| crystal | theory | Rh-F distance (reacting bond in the first reactant) [Å] | Rh-F Mayer bond order (reacting bond in the first reactant) | Hirshfeld charge on the Rh in the first reactant [e] | H-O distance (reacting bond in the second reactant) [Å] | H-O Mayer bond order (reacting bond in the second reactant) |
|---|---|---|---|---|---|---|
| gas-phase reaction of RhF₆ with CH₃C(O)OH to form Rh(CH₃C(O)O)F₅ by proton transfer and HF elimination | ωB97X-D3(BJ) | 1.81 | 0.90 | 1.05 | 0.97 | 0.95 |